Task: estimate the TM result for MnFe2Pt2Ni5 [P4/mmm].
Answer: N(E) within ~0.4 eV of E_F 1.104 states/eV per atom, spin polarisation in the vicinity of the Fermi level -34.88 % and largest on-site spin moment 3.460 μB

Task: estimate the HISS result for the neutral tin vacancy (V(Sn)) in SnNi₂Y₅ [Fmmm, No. 69] (32 atoms per supercell).
Answer: N(E) within ~0.4 eV of E_F 0.770 states/eV per atom